We ran WC on K5AgO2Se (P4/mmm) (remark: without LO-TO splitting) and found that its top zone-centre optical mode is 544 cm⁻¹. We ran Stillinger-Weber (force field) on Cd4ZnS5 (R3m) (remark: without LO-TO splitting) and found that its top zone-centre optical mode is 441 cm⁻¹. We ran r2SCAN on BaAuP (I-4m2) (remark: without LO-TO splitting) and found that its top zone-centre optical mode is 293 cm⁻¹. We ran PET-OMat-S (machine-learned potential) on YPdAs2 (P4/nmm) (remark: without LO-TO splitting) and found that its top zone-centre optical mode is 188 cm⁻¹. When C2H2N2S2 (Pbca) (P = 1.5 GPa) is calculated with r2SCAN+D3(BJ) (remark: without LO-TO splitting), the top zone-centre optical mode is 3191 cm⁻¹. We ran SevenNet-l3i5 (machine-learned potential) on Cr6GaP (Pm-3) (remark: without LO-TO splitting) and found that its top zone-centre optical mode is 339 cm⁻¹. When CsCaSbCl6 (P312) is calculated with LDA (remark: doubtful: it relaxed to a cell whose proportions differ from the given one's by over 8%; without LO-TO splitting), the top zone-centre optical mode is 278 cm⁻¹. When TiMo2 (Fd-3m) is calculated with MACE-MPA-0 (machine-learned potential) (remark: without LO-TO splitting), the top zone-centre optical mode is 246 cm⁻¹.